DFT results

1T-niobium disulfide, Pt dopant on a Nb site (Pt_Nb), 1 in 9 by rev-vdW-DF2 (remark: doubtful: it includes the strain energy of another functional's geometry) -> substitution energy 2.9 eV
LaYIn6 [P4/mmm] by r2SCAN+SOC -> density of states within about 0.4 eV of the Fermi level 0.432 states/eV per atom